{"formula": "ζ-Nb₂O₅", "case": "Cu interstitial (Cuᵢ)", "xc": "G0W0@r2SCAN + r2SCAN relaxation energies", "remark": "a lower state may be missing; less sure for a partly filled d or f shell; an unsure finite-size correction; the carriers may be the host's own; a charge may not be stable; the host's gap is unsure; a doubtful quasiparticle; not converged with the cell's size; not checked against measurements", "trap level Et − Ev (5+/4+) [eV]": 0.07}
{"formula": "wurtzite GaN", "sg": "P63mc", "case": "interstitial Ni, net spin 1 μB at charge +1 and 0 μB at charge 0", "xc": "HSE06 hybrid DFT", "trap level Et − Ev (+/0) [eV]": 2.38, "trap depth Ec − Et (+/0) [eV]": 0.83}
{"formula": "rutile MgF₂", "sg": "P4₂/mnm", "case": "substitutional S on the F site (SF)", "xc": "r2SCAN with HSE06 band edges", "remark": "an unsure finite-size correction; the host's gap may be too narrow; this method missed its lab check", "trap level Et − Ev (3+/2+) [eV]": 2.41, "trap depth Ec − Et (3+/2+) [eV]": 7.06}
{"formula": "monoclinic HfO2", "sg": "P21/c", "case": "Na on Hf's site, net spin 1 μB at charge 0 and 0 μB at charge -1, in a metastable form at charge 0", "xc": "r2SCAN meta-GGA", "remark": "this method missed its lab check", "trap level Et − Ev (0/−) [eV]": 0.31, "trap depth Ec − Et (0/−) [eV]": 4.27}
{"formula": "3R-MoS2", "sg": "R3m", "case": "Na on Mo's site", "xc": "G0W0@r2SCAN + r2SCAN+rVV10 relaxation energies", "remark": "a charge may not be stable; an unsure finite-size correction; not converged with the cell's size; not checked against measurements", "trap level Et − Ev (2−/3−) [eV]": 1.43}
{"formula": "gallium interstitial in amorphous SiBCN with 8% hydrogen", "case": "mean over cells' lowest sites", "xc": "r2SCAN+rVV10 on r2SCAN geometries", "remark": "not checked against measurements; the glass is a bond-switching model; the guest binds to a flaw of the glass in some cells; a charge between them is left out, as it didn't stay on the guest", "trap level Et − Ev (3+/+) [eV]": 0.06}
{"formula": "w-AlN", "case": "substitutional Li on the Al site (LiAl)", "xc": "DD-RSH-CAM", "trap level Et − Ev (4+/0) [eV]": 0.80, "trap depth Ec − Et (4+/0) [eV]": 5.60, "trap level Et − Ev (0/−) [eV]": 1.78, "trap depth Ec − Et (0/−) [eV]": 4.62, "trap level Et − Ev (−/2−) [eV]": 2.51, "trap depth Ec − Et (−/2−) [eV]": 3.88}
{"formula": "MgO", "sg": "Fm3̄m", "case": "substitutional Hf on the Mg site (HfMg)", "xc": "G0W0@r2SCAN + r2SCAN relaxation energies", "remark": "spin-orbit coupling matters here, and is left out; less sure for a partly filled d or f shell; the host's gap may be too narrow; not converged with the cell's size; not checked against measurements", "trap level Et − Ev (2+/+) [eV]": 6.49}
{"formula": "ordered Sc₀.₁₂₅Al₀.₈₇₅N", "sg": "Cm", "case": "substitutional Re on the Sc site (ReSc), an ordered alloy", "xc": "r2SCAN with HSE06 band edges", "remark": "spin-orbit coupling matters here, and is left out; less sure for a partly filled d or f shell; a charge may not be stable; the host's gap may be too narrow", "trap level Et − Ev (0/−) [eV]": 4.54, "trap depth Ec − Et (0/−) [eV]": 0.81, "trap level Et − Ev (−/2−) [eV]": 4.77, "trap depth Ec − Et (−/2−) [eV]": 0.58}
{"formula": "diamond-cubic Ge", "sg": "Fd3̄m", "case": "substitutional Al atom (AlGe)", "xc": "DD-RSH-CAM + a hydrogenic model with r2SCAN's band mass", "remark": "an unsure finite-size correction; spin-orbit coupling matters here, and is left out; this method missed its lab check", "trap level Et − Ev (0/−) [eV]": 0.01, "trap depth Ec − Et (0/−) [eV]": 0.70, "measured": "Ge (Fd-3m): defect level above the valence band = 11.14 meV (for Al, acceptor, ground state); Ge (diamond, Fd-3m): defect level above the valence band = 0.0102 eV (for Al, acceptor)"}
{"formula": "beta-Si₃N₄", "sg": "P6₃/m", "case": "defect pair of substitutional P on the Si site and substitutional B on the Si site (PSi–BSi), in its lowest form at each charge", "xc": "r2SCAN meta-GGA", "remark": "its two charges lie on unlike sites or axes; one charge would lose its carrier to a band; not checked against measurements", "trap level Et − Ev (+/0) [eV]": -0.14, "pressure derivative of the (+1/0) level position above the valence-band maximum [meV/GPa]": -1, "pressure coefficient of the depth of the (+1/0) charge transition level below the conduction band edge [meV/GPa]": 16}
{"formula": "hexagonal La₂O₃", "case": "substitutional Ti on the La site (TiLa)", "xc": "r2SCAN with HSE06 band edges", "remark": "less sure for a partly filled d or f shell; r2SCAN misplaces the host's 4f levels; a charge may not be stable; an unsure finite-size correction; the host's gap may be too narrow; this method missed its lab check", "trap level Et − Ev (2−/4−) [eV]": 5.05, "trap depth Ec − Et (2−/4−) [eV]": 0.23, "trap level Et − Ev (4−/5−) [eV]": 5.11, "trap depth Ec − Et (4−/5−) [eV]": 0.18}
{"formula": "monoclinic ZrO₂", "case": "substitutional Si on the Zr site (SiZr), net spin 1 μB at charge +1 and 0 μB at charge 0, in a metastable form at charge +1", "xc": "DD-r2SCAN", "trap level Et − Ev (+/0) [eV]": 1.10, "trap depth Ec − Et (+/0) [eV]": 4.91}
{"formula": "a vacancy of O in free-standing monolayer SnO", "xc": "rev-vdW-DF2", "remark": "such values missed their lab check", "trap level Et − Ev (+/0) [eV]": 1.03, "trap depth Ec − Et (+/0) [eV]": 2.02, "charge-state transition energy E(+1/0) on the absolute vacuum scale [eV]": -4.55, "trap level Et − Ev (0/−) [eV]": 2.83, "trap depth Ec − Et (0/−) [eV]": 0.21, "charge-state transition energy E(0/-1) on the absolute vacuum scale [eV]": -2.75}
{"formula": "monoclinic Ga₂O₃", "case": "substitutional Nb on the Ga site (NbGa), on the 4i site with 6 O neighbours at a mean 2.00 Å", "xc": "DD-RSH-CAM", "remark": "a lower state may be missing; less sure for a partly filled d or f shell; the host's gap may be too wide", "trap level Et − Ev (2+/+) [eV]": 3.93, "trap depth Ec − Et (2+/+) [eV]": 1.82, "trap level Et − Ev (+/0) [eV]": 5.38, "trap depth Ec − Et (+/0) [eV]": 0.36}
{"formula": "rhombohedral LiNbO₃", "sg": "R3c", "case": "substitutional Sn on the Nb site (SnNb)", "xc": "DD-RSH-CAM", "remark": "a charge may not be stable; this method missed its lab check", "trap level Et − Ev (3+/0) [eV]": 1.97, "trap depth Ec − Et (3+/0) [eV]": 4.32, "trap level Et − Ev (0/−) [eV]": 2.01, "trap depth Ec − Et (0/−) [eV]": 4.28, "trap level Et − Ev (−/2−) [eV]": 5.67, "trap depth Ec − Et (−/2−) [eV]": 0.62}
{"formula": "bixbyite In2O3", "sg": "Ia-3", "case": "Pd on In's site, on the 8a site with 6 O neighbours at a mean 2.18 Å", "xc": "r2SCAN with HSE06 band edges + a polaron self-interaction correction", "remark": "less sure for a partly filled d or f shell; the host's gap may be too narrow", "trap level Et − Ev (+/0) [eV]": 2.02, "trap depth Ec − Et (+/0) [eV]": 0.58}
{"formula": "CuAu-I Ga₀.₅Al₀.₅As", "case": "Ta interstitial (Taᵢ), an ordered alloy", "xc": "r2SCAN with HSE06 band edges", "remark": "a lower state may be missing; spin-orbit coupling matters here, and is left out; less sure for a partly filled d or f shell; a charge may not be stable", "trap level Et − Ev (0/−) [eV]": 1.81, "trap depth Ec − Et (0/−) [eV]": 0.04}
{"formula": "Pb2ZrTiO6", "sg": "R3m", "case": "interstitial Al", "xc": "r2SCAN with HSE06 band edges", "remark": "not converged with the cell's size; a lower state may be missing; the host's gap is unsure; the carriers probably lie mostly on the host's atoms", "trap level Et − Ev (3+/+) [eV]": 3.25, "trap depth Ec − Et (3+/+) [eV]": 0.63}
{"formula": "4H-SiC", "case": "substitutional B on the C site (BC), on the quasi-cubic site of C, net spin 2 μB at charge +1 and 1 μB at charge 0", "xc": "DD-r2SCAN", "trap level Et − Ev (+/0) [eV]": 0.23, "trap depth Ec − Et (+/0) [eV]": 3.27}
{"formula": "free-standing h-BN monolayer with an Li adatom", "xc": "HSE06 hybrid DFT", "remark": "such values missed their lab check", "trap level Et − Ev (+/0) [eV]": 3.16, "charge-state transition energy E(+1/0) on the absolute vacuum scale [eV]": -3.41}
{"formula": "2H-WSe₂ (monolayer, free-standing), defect: V_W", "xc": "r2SCAN+rVV10", "remark": "such values missed their lab check", "trap level Et − Ev (−/2−) [eV]": 1.85, "trap depth Ec − Et (−/2−) [eV]": -0.15, "charge-state transition energy E(-1/-2) on the absolute vacuum scale [eV]": -3.49}
{"formula": "zinc blende GaP", "sg": "F4̄3m", "case": "substitutional Ti on the Ga site (TiGa), in its lowest form at each charge", "xc": "r2SCAN meta-GGA", "remark": "not checked against measurements", "trap level Et − Ev (0/−) [eV]": 1.27, "pressure derivative of the (0/-1) level position above the valence-band maximum [meV/GPa]": 2, "pressure coefficient of the depth of the (0/-1) charge transition level below the conduction band edge [meV/GPa]": -21, "measured": "GaP (F-43m): defect level below the conduction band = 0.5 eV (for Ti, acceptor)"}
{"formula": "ferroelectric LiTaO3", "sg": "R3c", "case": "P on Li's site", "xc": "DD-RSH-CAM", "trap level Et − Ev (4+/2+) [eV]": 4.46, "trap depth Ec − Et (4+/2+) [eV]": 2.16}